First-principles data

| crystal | symmetry | functional | result |
|---|---|---|---|
| LiVOsGe | F-43m | r²SCAN | Li–Ge nearest-neighbor distance 2.57 Å; Li–V nearest-neighbor distance 2.57 Å; V–Os nearest-neighbor distance 2.57 Å |
| LiUPuSe$_4$ | Imma | r²SCAN+rVV10 | Li–Se nearest-neighbor distance 2.64 Å; U–Se nearest-neighbor distance 2.83 Å; Pu–Se nearest-neighbor distance 2.90 Å |
| SrZnC | C2/m | r²SCAN | C–C nearest-neighbor distance 1.26 Å; Zn–Zn nearest-neighbor distance 2.45 Å; Sr–C nearest-neighbor distance 2.71 Å |
| C$_{12}$H$_6$N$_2$S$_4$ | P2$_1$/c | r²SCAN+rVV10 | C–H nearest-neighbor distance 1.08 Å; C–N nearest-neighbor distance 1.32 Å; C–C nearest-neighbor distance 1.37 Å; C–S nearest-neighbor distance 1.71 Å |
| BaSrNbO$_4$ | I4mm | r²SCAN | Nb–O nearest-neighbor distance 2.02 Å; Ba–O nearest-neighbor distance 2.54 Å; Sr–O nearest-neighbor distance 2.55 Å |
| C20H14O2 | P-1 | r²SCAN+rVV10 | C–H nearest-neighbor distance 1.08 Å; C–O nearest-neighbor distance 1.23 Å; C–C nearest-neighbor distance 1.38 Å |
| GdY$_3$Au$_4$ | Pm | r²SCAN | Au–Au nearest-neighbor distance 2.99 Å; Gd–Au nearest-neighbor distance 2.99 Å; Y–Au nearest-neighbor distance 2.99 Å |
| NdBrF$_2$ | R$\bar{3}$m | r²SCAN+rVV10 | Nd–F nearest-neighbor distance 2.36 Å; Nd–Br nearest-neighbor distance 3.08 Å |
| SrAu$_2$InAl | I$\bar{4}$m2 | r²SCAN | Au–Al nearest-neighbor distance 2.71 Å; Au–In nearest-neighbor distance 2.71 Å; Sr–Au nearest-neighbor distance 3.43 Å |
| C13H10FNO | P21 | r²SCAN+rVV10 | H–N nearest-neighbor distance 1.01 Å; C–H nearest-neighbor distance 1.08 Å; C–O nearest-neighbor distance 1.23 Å; C–F nearest-neighbor distance 1.35 Å; C–C nearest-neighbor distance 1.38 Å |
| TiPdP | Pnma | r²SCAN | Pd–P nearest-neighbor distance 2.36 Å; Ti–P nearest-neighbor distance 2.55 Å |
| ordered Ba$_{0.25}$Sr$_{0.75}$Cu$_2$B$_2$O$_6$ | P222 | r²SCAN+U | B–O nearest-neighbor distance 1.37 Å; Cu–O nearest-neighbor distance 1.93 Å; Sr–O nearest-neighbor distance 2.59 Å; Ba–O nearest-neighbor distance 2.71 Å |
| BaAl$_2$Ge$_2$ | I4/mmm | r²SCAN | Al–Ge nearest-neighbor distance 2.67 Å; Ba–Ge nearest-neighbor distance 3.50 Å |
| Li$_4$PtCdPb$_2$ | P$\bar{4}$m2 | r²SCAN | Li–Li nearest-neighbor distance 2.77 Å; Li–Pt nearest-neighbor distance 2.77 Å; Li–Pb nearest-neighbor distance 2.82 Å; Cd–Pb nearest-neighbor distance 2.98 Å |
| BaAg6Sn6 | Immm | r²SCAN | Sn–Sn nearest-neighbor distance 2.91 Å; Ag–Sn nearest-neighbor distance 2.94 Å; Ag–Ag nearest-neighbor distance 2.97 Å; Ba–Sn nearest-neighbor distance 3.40 Å |
| Mn$_5$Ga$_2$Al | I4/mmm | r²SCAN | Mn–Ga nearest-neighbor distance 2.65 Å; Mn–Al nearest-neighbor distance 2.69 Å; Mn–Mn nearest-neighbor distance 2.69 Å |
| Co$_4$Al$_{13}$ | C2/m | r²SCAN | Co–Al nearest-neighbor distance 2.37 Å; Al–Al nearest-neighbor distance 2.53 Å |
| MnIr5Al6 | Cmmm | r²SCAN | Mn–Al nearest-neighbor distance 2.53 Å; Ir–Al nearest-neighbor distance 2.55 Å |
| AgIO$_4$ | I4$_1$/a | r²SCAN | I–O nearest-neighbor distance 1.79 Å; Ag–O nearest-neighbor distance 2.54 Å |
| BaAu | Fm$\bar{3}$m | r²SCAN | Ba–Au nearest-neighbor distance 3.33 Å |
| LiNiOF$_2$ | P2$_1$/c | r²SCAN+U | O–O nearest-neighbor distance 1.51 Å; Li–F nearest-neighbor distance 1.82 Å; Ni–F nearest-neighbor distance 1.98 Å |
| (NO$_2$)SbF$_6$ | Cmmm | r²SCAN+rVV10 | N–O nearest-neighbor distance 1.11 Å; Sb–F nearest-neighbor distance 1.88 Å |
| LaPrCu$_2$O$_2$S$_2$ | P4mm | r²SCAN | La–O nearest-neighbor distance 2.35 Å; Pr–O nearest-neighbor distance 2.35 Å; Cu–S nearest-neighbor distance 2.40 Å |
| Rb$_3$AcBr$_6$ | P2$_1$/c | r²SCAN+rVV10 | Ac–Br nearest-neighbor distance 3.02 Å; Rb–Br nearest-neighbor distance 3.32 Å |
| Rb$_2$TlCd$_2$Br$_7$ | I4/mmm | r²SCAN+rVV10 | Cd–Br nearest-neighbor distance 2.68 Å; Rb–Br nearest-neighbor distance 3.38 Å; Tl–Br nearest-neighbor distance 3.72 Å |
| ordered Hf$_2$Sn$_{0.5}$Ge$_{0.5}$N | P$\bar{6}$m2 | r²SCAN | Hf–N nearest-neighbor distance 2.25 Å; Hf–Ge nearest-neighbor distance 2.81 Å; Hf–Sn nearest-neighbor distance 3.02 Å |
| PtS$_6$Cl$_2$ | P$\bar{1}$ | r²SCAN+rVV10 | S–S nearest-neighbor distance 2.04 Å; Pt–S nearest-neighbor distance 2.27 Å; Pt–Cl nearest-neighbor distance 2.31 Å |
| ordered Hf$_{0.25}$Ti$_{0.75}$Mn$_2$ | P3m1 | r²SCAN | Mn–Mn nearest-neighbor distance 2.43 Å; Ti–Ti nearest-neighbor distance 2.84 Å; Ti–Mn nearest-neighbor distance 2.86 Å; Hf–Mn nearest-neighbor distance 2.92 Å |
| CrZr$_2$Se$_4$ | C2/m | r²SCAN | Cr–Se nearest-neighbor distance 2.61 Å; Zr–Se nearest-neighbor distance 2.69 Å |
| C$_{10}$H$_8$N$_2$S$_2$ | C222$_1$ | r²SCAN+rVV10 | C–H nearest-neighbor distance 1.08 Å; C–N nearest-neighbor distance 1.34 Å; C–C nearest-neighbor distance 1.39 Å; C–S nearest-neighbor distance 1.77 Å |
| Co$_2$Fe$_3$W(PO$_4$)$_6$ | R3 | r²SCAN+U | P–O nearest-neighbor distance 1.50 Å; Fe–O nearest-neighbor distance 1.91 Å; W–O nearest-neighbor distance 1.91 Å; Co–O nearest-neighbor distance 2.11 Å |
| Y$_2$IrSn | P2$_1$/m | r²SCAN | Y–Ir nearest-neighbor distance 2.79 Å; Ir–Sn nearest-neighbor distance 2.81 Å |